1. Mn in place of one Al atom 2.4 Å below the Al(111) surface: rev-vdW-DF2 height of Mn above the clean surface's top atoms -2.43 Å, displacement of Mn from the lattice site 0.05 Å, distance from Mn to the nearest Al 2.76 Å, Bader charge of Mn -0.39 e, change in the slab's magnetic moment 2.8 μB, largest displacement of a host atom 0.08 Å